Calculated properties

[DFT (r2SCAN)] HfTiNbMn3 [I4/mmm] (remark: doubtful): formation enthalpy = -0.04 eV per atom